According to RPBE on rescaled rev-vdW-DF2 geometries, subsurface N_i beneath Ni/Si-terminated NiSi(111) (axes b < a < c, 1.3 N atoms/nm², most stable site 2.15 to 4.3 Å deep) (remark: the same calculation in rev-vdW-DF2 missed its lab check on pure metals) has a formation energy of absorbed N from gas-phase NH3 with 3/2 H2(g) as by-product (negative means exothermic) of 2.50 eV and a relative energy (on-surface nitrogen taken as zero) of 2.01 eV.
According to r2SCAN ΔSCF on r2SCAN+rVV10 geometries, a surface Mo atom (bonded to H, O and 10 Mo, and to O of the adsorbate; 1.1 Å below the adsorbate-free surface's top heavy atom) beside the adsorbed product of the step MeOH → OMe* + H* (MeOH dissociates at a bond to H) on 0.5 ML O(3-fold hollow)/Mo(110)-(2×1) (coverage 0.89 per nm²) (remark: the product may have lower forms) has a BE(Mo 3d5/2) relative to the Fermi edge with single-line experimental calibration of 228.23 eV, a Mo 3d5/2 BE shift from the substrate signal of 0.33 eV, a Mo 3d5/2 BE shift from the substrate line (initial-state part only) of 0.45 eV and a screening component of the substrate-referenced molybdenum 3d5/2 binding-energy shift of -0.12 eV.
According to RPBE//rev-vdW-DF2, NBN adsorbed on the Ru (10-15) facet (remark: the same calculation in rev-vdW-DF2 missed its lab check) has a formation energy referenced to gas-phase NH3, BH3 and H2 of -0.89 eV.
According to r2SCAN+rVV10, the reaction Si-O + H2O → Si-OH + H-O of one molecule with one Si-O bond in CaMgSi2O6 (amorphous) (at one 1.7 Å bond picked for a low transition state, with the attacked Si bonded to 5 O, and the leaving O to 2 Si at an angle of 126° to the bond) (remark: barely checked against measurements; a learned potential made the glass; other bonds change too; probably about 0.2 eV too low, to judge by coupled cluster on molecules; the search is unsure in glasses with a metal; includes the molecule's move from another atom, where it may react more easily) has a ΔE‡ relative to the molecule's lowest minimum beside the bond of 0.39 eV.
According to r2SCAN+rVV10, benzaldehyde adsorbed on Si(100)-(2×1), with one OH and one H on each dimer, and every OH on the same side of the row (coverage 0.85 per nm², intact) (remark: at best metastable, as a reacted form is lower in r2SCAN+rVV10) has a closest H···O hydrogen-bonding contact, surface O-H as donor of 1.78 Å, a largest-magnitude change in C-C bond length on adsorption (signed) of -0.023 Å and a largest change in d(C–O) from the free to the adsorbed molecule of 0.021 Å.
According to r2SCAN+rVV10, O3 on freestanding 1L-WSe2 (coverage 0.66 per nm², intact) (remark: the gap nearly closes, so it's sensitive to the cell and method) has a minimum non-bonding separation of adsorbate O from surface Se of 2.95 Å and a largest-magnitude change in O-O bond length on adsorption (signed) of 0.018 Å.
At the RPBE//rev-vdW-DF2 level, an adlayer of atomic N on Ni(111) (0.85 nm² cell) (remark: not checked against measurements; at best metastable in rev-vdW-DF2; lies above a mixture of thinner and denser layers in rev-vdW-DF2; may be far too high, as forms that rebuild the surface were set aside) shows an average formation energy per adsorbate at a coverage of 13.0 nm⁻², relative to gas-phase N2 of 0.92 eV.
According to r2SCAN ΔSCF on r2SCAN+rVV10 geometries, a C atom (in C8H12Pt; bonded to 3 H and C) of reacted Pt(MeCp)Me3 (split into C8H12Pt (on Al and Ru), CH3 (on Al and Ru) and H (on Ru)) on clean RuAl(110) (coverage 1.00 per nm²) (remark: not checked against measurements; other products may be lower) has a core-level C 1s binding-energy shift (relative to C bonded to 3 H and C in gaseous Pt(MeCp)Me3, after adding the adsorbate-free surface's work function) of -1.51 eV, an initial-state part of the C 1s shift (relative to C bonded to 3 H and C in gaseous Pt(MeCp)Me3, after adding the adsorbate-free surface's work function) of 1.11 eV and a final-state (screening) part of the C 1s shift (relative to C bonded to 3 H and C in gaseous Pt(MeCp)Me3, after adding the adsorbate-free surface's work function) of -2.62 eV.
According to scalar-relativistic r2SCAN, the isolated neutral Cr–Ba diatomic system (lowest electronic state found, positive if the Ba end is positive) has a dipole moment with the atoms 0.3 Å apart of 1.21 D, a dipole moment with the atoms 0.35 Å apart of 1.65 D, a dipole moment with the atoms 0.4 Å apart of -2.55 D, a dipole moment with the atoms 0.45 Å apart of 0.31 D, a dipole moment with the atoms 0.5 Å apart of -0.18 D and a dipole moment with the atoms 0.6 Å apart of -0.32 D.
At the HSE06 on r2SCAN geometries level, an O atom (bonded to 1 In, 1 Ga and 1 Zn; 3.36 Å from the defect) at interstitial H (charge +1; as a hydroxyl; nearest metals Zn at 2.4 Å, In at 2.5 Å, Zn at 2.8 Å, Zn at 2.9 Å and Ga at 3.2 Å) in low-density amorphous structure of InGaZnO4 at 4.75 grams per cubic centimetre (remark: such values missed their lab check; a learned potential made the glass; includes a lasting rearrangement of the glass) shows a NQCC C_Q for ¹⁷O of 4.98 MHz.
At the r2SCAN on HSE06 geometries level, Ti on Hf's site in monoclinic HfO2 in P21/c (charge -2, spin 1, about C1 symmetry, nucleus: O with 3 Hf at 2.10 to 2.18 Å and 1 Ti at 2.25 Å, 2.25 Å from the atom with the most spin) shows a Voronoi atomic spin population ρ of 0.039 electrons.
At the rev-vdW-DF2//r2SCAN+rVV10 level, O3 adsorbed on low-cristobalite SiO2(101) with a surface F density of 4.9 nm⁻² (coverage 0.61 per nm², intact) (remark: not checked against measurements) shows an E_ads (negative for stable adsorption) of -0.20 eV.